| Formula | System | Theory | Remark | Arrhenius activation energy of the reaction from the adsorbed state (400 °C) [eV] | Log10 of the rate constant of the reaction from the adsorbed state in s⁻¹ (400 °C) |
|---|---|---|---|---|---|
| amorphous SiO2 with 4.1×10¹⁴ OH/cm² | reaction O-H* + MoOCl4 → O-MoOCl3* + HCl at a full inhibitor layer of bis(dimethylamino)dimethylsilane (bound by SiMe2(NMe2)2 + H* → SiC4H12N* + C2H7N; 2.1 per nm²), less one molecule per cell,, cell footprint 1.45 nm², gas pressure set to 10 Pa | transition-state theory on HSE06-D3(BJ)//r²SCAN+rVV10 | not checked against measurements; its electronic state is in doubt; one patch of a glass that a learned potential made; the adsorbed precursor is ionized, so this holds only at about one per cell; the reference layer relaxed to a lower form; the slab has a lower form; with estimated vibrations | 0.96 | 5.7 |